MnI2 (P-3m1) | vdW-DF-cx | Mn spin moment: 4.39 μ_B; vs experiment: ordered moment = 4.6 μB (CdI2 type, for Mn, helimagnetic phase)